First-principles data

According to r2SCAN meta-GGA, Cs3NbO2S2 in Imm2, no. 44 has an E_form of -1.95 eV atom⁻¹.
According to DFT (PBEsol), FePt6Cu in P4/mmm, no. 123 has an E_form of -0.16 eV atom⁻¹.